First-principles data

Rb4PBr (P-6m2)
functional: r2SCAN
theoretical band gap: 0.40 eV

KFeTe2 (C2/c)
functional: HSE06
theoretical band gap: 1.22 eV